1. Sn-doped BP (F-43m, 6.25% of B sites substituted, 2.7×10²¹ cm⁻³), periodic neutral impurities, r2SCAN lattice of the undoped host, spin-orbit coupling neglected: r²SCAN (remark: the same calculation in HSE06 missed its lab check) optical (conductivity) effective mass of electrons 0.448 m0, unscreened free-carrier plasma energy 2.87 eV
2. As-substituted ZnO (P63mc, Zn-site dopant fraction 6.25%, dopant concentration 2.6×10²¹ cm⁻³), periodic array of neutral dopants, undoped r2SCAN lattice, site symmetry m, no SOC: HSE06 on r2SCAN geometries (remark: this method missed its lab check; the mass is rough, as the band is strongly mixed) optical (conductivity) effective mass of electrons 0.624 m0, unscreened free-carrier plasma energy 2.42 eV